| formula | symmetry | system | theory | result |
|---|---|---|---|---|
| hexagonal Ti₂GeO₃ | No. 187 | - | GGA-PBEsol | formation energy from the elements -2.17 eV per atom |
| tetragonal RuCoAl₂ | No. 123 | under biaxial strain of -0.8% in the (001) plane | SevenNet-l3i5 (machine-learned potential) | mean atomic volume 12.6 A^3/atom |